Task: estimate the LAK on r2SCAN geometries result for an O atom (bonded to 4 In; 3.25 Å from the defect) at an O vacancy (charge +2; the missing O was bonded to 3 In; nearest metals In at 2.5 Å, In at 2.7 Å, In at 2.8 Å, In at 2.9 Å and In at 3.6 Å) in amorphous In2O3 (a-In2O3) (remark: such values missed their lab check; a learned potential made the glass).
Answer: electric quadrupole coupling constant C_Q of the O-17 nucleus 4.04 MHz